Simulation summary

formula & symmetry & functional & highest magnetic moment on any atom [Bohr magnetons] & saturation magnetisation μ_0M_s [T] & min(E_non-FM) − E_FM [meV per magnetic atom] \\
\hline
Ti2RuO6 & #162 & r2SCAN & 1.05 & 0.00 & -37 \\